Computed values

| Formula | Symmetry | Theory | Formation energy per atom [eV/atom] |
|---|---|---|---|
| Ir$_3$S$_2$Te$_4$ | No. 12 | SevenNet-l3i5 (machine-learned potential) | -0.3 |